First-principles data

aqueous [Ga(HO2)(H2O)5]²⁺, octahedral, singlet, ligand bound by 1 O, protonated at O; ligand, in any protonation state: peroxide by ωB97M-V/SMD//B3LYP-D4 with no outer waters -> Wiberg bond order from Ga to the ligand's O 0.58, lowest Wiberg bond order from Ga to water 0.36, highest Wiberg bond order from Ga to water 0.39
Ga₂O₃ in the amorphous state, Ga atom (bonded to 5 O; 3.77 Å from the defect) at an O vacancy holding one H (charge -1; as H on metal; the missing O was bonded to 3 Ga; nearest metals Ga at 1.3 Å, Ga at 1.8 Å, Ga at 2.5 Å, Ga at 3.0 Å and Ga at 3.1 Å) by LAK on r2SCAN geometries (remark: such values missed their lab check; a learned potential made the glass; metals trap two of the electrons, and in HSE06 such forms are almost never as stable as charge +1) -> quadrupole coupling C_Q of ⁷¹Ga -15.0 MHz
In₂O₃ in the amorphous state, O atom (bonded to 3 In at 2.05 to 2.15 Å), melt-quench model no. 1, without defects by r2SCAN with semicore states (remark: such values missed their lab check; a learned potential made the glass) -> quadrupole coupling C_Q of ¹⁷O 5.20 MHz
Σ13 (111) twist grain boundary in fcc Rh by PBEsol (remark: not checked against measurements; the work of separation may be too high) -> work of separation 4.18 J/m²
corundum (Al₂O₃), hafnium incorporated on the aluminum sublattice next to carbon incorporated on the oxygen sublattice, charge -1, C1 symmetry, local vibrational mode: the 2nd highest of 2 by r²SCAN -> share of the mode's kinetic energy (on the defect's C) 0.67, share of the mode's kinetic energy (on an Al 1.87 Å from the defect's C) 0.08, angle of the motion from the c axis (for the defect's C) 78 degrees
gas-phase reaction FeCpMe(CO)2 → FeMe(CO)2 + Cp by a collision-limit estimate on CCSD(T)//PBE0-D3(BJ) (remark: not checked against measurements; a ground state's spin is unsure; a large T1 diagnostic) -> log10 of an upper bound on the high-pressure rate constant in s⁻¹ (200 °C) -25.4, log10 of an upper bound on the high-pressure rate constant in s⁻¹ (300 °C) -17.0, log10 of an upper bound on the high-pressure rate constant in s⁻¹ (400 °C) -11.1
gas-phase reaction CH3NCH2 → CH2N + CH3 by a collision-limit estimate on CCSD(T)//PBE0-D3(BJ) with Lindemann falloff (remark: not checked against measurements) -> log10 of an upper bound on the rate constant in s⁻¹ (300 °C, in 100 Pa of N2) -10.9
clean (100)-oriented TiN surface, N atom (in C3H8N; bonded to 2 C, and to Ti of the surface) of the adsorbed product of the step Hf(NEtMe)4 → Hf(NEtMe)3* + NEtMe*, θ = 0.86 nm⁻² by r2SCAN ΔSCF on r2SCAN+rVV10 geometries (remark: its lab check passed, but had no case like this; the product may have lower forms) -> initial-state part of the N 1s shift (relative to the substrate's own line) -0.25 eV
electron-impact dissociative attachment of SeO₂Cl gas forming SeO₂ and Cl⁻ by ωB97M-V//ωB97X-D3(BJ) (remark: not checked against measurements) -> thermochemical threshold energy at 0 K -2.98 eV
cubic Y2O3 (Ia-3), interstitial H next to interstitial H, in its lowest form at each charge by r²SCAN (remark: not checked against measurements) -> lowest principal value of the elastic dipole (positive if it expands the crystal) (charge 0) 3.0 eV, middle principal value of the elastic dipole (positive if it expands the crystal) (charge 0) 4.2 eV, highest principal value of the elastic dipole (positive if it expands the crystal) (charge 0) 7.5 eV
Si dangling bond with mixed Ge/O/Si backbonding near the interface of a HfO₂/SiO₂ stack on Si₀.₇₅Ge₀.₂₅(001) pseudomorphic to Si, 0.6 Å into the Si0.75Ge0.25 from interface 1, the upper (001) face of Si0.75Ge0.25 against SiO2, total charge 0, reaction: Si-F + H2O → Si-OH + HF by HSE06 (remark: one path at one site in one model; the molecule starts bonded to another atom; not checked against measurements) -> reaction energy (final less initial state) 1.88 eV
methylated amorphous SiO2 (a model of SiOCH), with 2.8 Si-CH3 and 1.4 OH per nm², reaction C4H10O3P* + H2 → BuPO3H2 + H* at a full inhibitor layer of butylphosphonic acid (bound by BuPO3H2 + OH* → PC4H10O3* + H2O; 0.7 per nm²), 1.45 nm² cell, gas at 10 Pa by transition-state theory on r2SCAN+rVV10 (remark: this method missed its lab check on layers' densities and losses; one patch of a glass that a learned potential made; the slab may have a lower form) -> Arrhenius activation energy of the reaction from the adsorbed state (250 °C) 1.63 eV, log10 of the prefactor of the reaction from the adsorbed state in s⁻¹ (250 °C) 10.4, log10 of the rate constant of the reaction from the adsorbed state in s⁻¹ (250 °C) -5.3, log10 of the reverse rate constant in s⁻¹ (250 °C) 7.1, Arrhenius activation energy of desorption of the gaseous product (250 °C) 0.57 eV, log10 of the prefactor of desorption of the gaseous product in s⁻¹ (250 °C) 18.2